DFT results

Within r2SCAN on r2SCAN+rVV10 geometries, the reaction Si-N + CH3OH → Si-OCH3 + H-N of one molecule with one Si-N bond in amorphous SiN:H containing 20 at.% hydrogen (modeled as Si44N62H26) (at one 1.79 Å bond picked for a low transition state, with the attacked Si bonded to 1 H and 3 N, and the leaving N to 1 H and 2 Si at angles of 119° and 126° to the bond) (remark: the same calculation in r2SCAN+rVV10 missed its lab check on reaction energies; the glass is a bond-switching model; includes a lasting rearrangement of the glass) is found to have a ΔEr with respect to the isolated gas molecule and the empty glass host (exothermic if < 0) of -0.49 eV.